Calculated properties

Compound & Symmetry & Case & Functional & Remark & E$_f$ [eV atom⁻¹] \\
\hline
CsKSe$_3$ & Cmc2$_1$ & - & DFT (PBE) & - & -0.82 \\
TaMoSe$_4$ & Cm & 2D sheet, 1 layer & DFT-LDA & doubtful: it includes the strain energy of another functional's geometry & -0.71 \\
IrNiSi2 & Pmc21 & - & DFT-LDA & doubtful: it includes the strain energy of another functional's geometry & -0.64 \\
Ru$_2$Pt$_5$Ge$_2$Si$_2$ & P3m1 & - & DFT (PBEsol) & - & -0.32 \\
In$_3$Ga$_3$S$_3$TeSe$_2$ & - & 2D sheet & PET-OMAD-S (machine-learned potential) & - & -0.49 \\
VSn$_2$SSe$_5$ & Cm & - & r²SCAN+rVV10 & - & -0.54 \\
Ta$_3$Se$_4$ & C2/m & - & DFT (PBE) & - & -0.64 \\
Al$_2$LaCeSi$_2$ & Imm2 & - & DFT (PBE) & - & -0.63 \\